RbBiS2 (R-3m) by r²SCAN+rVV10 => net magnetization 0.0 μB/atom
BaCuBi (P63/mmc) by r2SCAN => ρ_calc 7.34 g/cm^3, energy relative to competing phases 52 meV atom⁻¹, atomisation energy per atom 3.41 eV atom⁻¹, N(E_F) 0.032 per eV per atom
Sc₂Fe₂Si₂C (No. 12) by r2SCAN => E_f -0.6 eV atom⁻¹
Cd(VO)₂(PO₄)₂ (No. 43) by r²SCAN+U => E_f -2.4 eV atom⁻¹
NH4CuCl3 (P222) by r²SCAN+rVV10 => ρ_calc 2.39 g/cm^3, energy relative to competing phases 46 meV atom⁻¹, atomisation energy per atom 3.16 eV atom⁻¹; vs measured: NH4CuCl3 (P21/c): density = 2.42 g/cm³
KCo₂S₃ (No. 63) by r2SCAN => net magnetization 0.0 μB/atom
Cu₂Ni₂CoO₅ (No. 12) by r²SCAN+U => atomic volume 10 Å3/atom
GdBeSi (No. 109) by r2SCAN => net magnetization 2.5 μB/atom
BC₄N (No. 156) by HSE06 => theoretical min. direct gap 5.97 eV, ρ_calc 3.55 g/cm^3
ZrNi₂Cu (No. 59) by r2SCAN => ρ_calc 8.49 g/cm^3, atomisation energy per atom 5.04 eV atom⁻¹, N(E_F) 0.48 per eV per atom
Na₂Cr₂TiO₆ (No. 8) by r²SCAN+U => theoretical bandgap 2.9 eV
Rb₂O₃(ClO₄) (No. 38) by r2SCAN => E_f -0.7 eV atom⁻¹
Be₂B₆N₇ (No. 166) by r2SCAN => theoretical bandgap 0.0 eV
CuMgMn₄Ge₂O₁₂ (No. 1) by r2SCAN => net magnetization 0.2 μB/atom
NiFeS (Cmcm) by r²SCAN+rVV10 => atomic volume 15 Å3/atom
FeNiSi (No. 189) by r2SCAN => ρ_calc 6.84 g/cm^3, atomisation energy per atom 5.01 eV atom⁻¹, N(E_F) 0.306 per eV per atom